DFT results

According to GGA-PBEsol, rhombohedral NaInO₂ (space group R3̄m) has a volume per atom of 12.4 A^3/atom.
At the HSE06 hybrid DFT level, Ag2Co8Ni (space group C2/m) (on the lattice of Rh2Co8Ni) shows a magnetization M of 1.48 μB per atom.